Q: What does DFT (PBEsol) give for HfTi3Ge4Si4 in #5?
A: The N(E) within ~0.4 eV of EF is 0.353 states/eV per atom.

Task: estimate the RPBE result for Os2MgZn4Ga in R-3m.
Answer: heat of formation 0.20 eV/atom

Q: What does MACE-MPA-0 (machine-learned potential) give for MgLaAlO4 in #107 (remark: without LO-TO splitting)?
A: The top zone-centre optical mode is 809 1/cm.

Task: estimate the DFT (PBEsol) result for a 2D sheet of NbS2 (cell parameters taken from VS2).
Answer: softest optical mode frequency at q = 0 (negative if unstable) 226.2 1/cm

Task: estimate the MACE-MPA-0 (machine-learned potential) result for Sc3InGa2N6 in Cm (+0.75% biaxial strain in the (001) plane).
Answer: strain energy per atom 1.046 meV atom⁻¹ and average of the two in-plane principal stresses (tension taken as positive) 1.986 GPa

Task: estimate the MACE-MPA-0 (machine-learned potential) result for GaB2PAs2 in #156 (remark: without LO-TO splitting).
Answer: top zone-centre optical mode 512 1/cm

Q: What does DFT (PBE) give for KCu2NbSe4 in #40 (pressure: 4 GPa) (remark: doubtful)?
A: The electron band mass is 1.27 m₀.

Task: estimate the GLLB-SC result for YGaAl4N6 in #8 ((100) plane strained biaxially by +1.5%).
Answer: direction-averaged hole mass mh (harmonic mean) 1.239 m₀